First-principles data

melt-quenched amorphous Si0.55P0.23Al0.22O2.005
functional: r²SCAN+rVV10
remark: a learned potential made the glass; this method failed its lab check; its conductivities tend to be low
Allen-Feldman thermal conductivity (600 K): 0.971 W/(m K)

melt-quenched amorphous Ge0.33Te0.08Se0.59
functional: r²SCAN+rVV10
remark: a learned potential made the glass; this method failed its lab check; its conductivities tend to be low
Allen-Feldman thermal conductivity (100 K): 0.129 W/(m K)
Allen-Feldman thermal conductivity (150 K): 0.138 W/(m K)
Allen-Feldman thermal conductivity (200 K): 0.142 W/(m K)
Allen-Feldman thermal conductivity (250 K): 0.144 W/(m K)
Allen-Feldman thermal conductivity (400 K): 0.147 W/(m K)
Allen-Feldman thermal conductivity (500 K): 0.147 W/(m K)

amorphous Ge19Te74S7
functional: r²SCAN+rVV10
remark: a learned potential made the glass; this method failed its lab check; its conductivities tend to be low
Allen-Feldman thermal conductivity (600 K): 0.123 W/(m K)

amorphous In43Zn39Sn18 oxide
functional: r²SCAN+rVV10
remark: a learned potential made the glass; this method failed its lab check; its conductivities tend to be low
Allen-Feldman thermal conductivity (600 K): 0.871 W/(m K)